First-principles data

compound	space group	case	theory	remark	result
monoclinic ZrO2	-	silicon–silicon complex (Si_Zr–Si_Zr)	HSE06 hybrid DFT	-	total magnetic moment in charge state +1 1 Bohr magnetons; total magnetic moment in charge state 0 0 Bohr magnetons
β-Ga2O3	-	indium–calcium complex (In_Ga–Ca_Ga)	HSE06 hybrid DFT	-	total magnetic moment in charge state +1 2 Bohr magnetons; total magnetic moment in charge state 0 1 Bohr magnetons; total magnetic moment in charge state -1 0 Bohr magnetons
baddeleyite-type HfO2	-	silicon–indium complex (Si_Hf–In_Hf)	HSE06 hybrid DFT	some electrons of In_Hf–Si_Hf(-3) may be the host's own	total magnetic moment in charge state -3 0 Bohr magnetons
alpha-quartz GeO2	P3121	P on Ge's site	HSE06 hybrid DFT	-	total magnetic moment in charge state +1 0 Bohr magnetons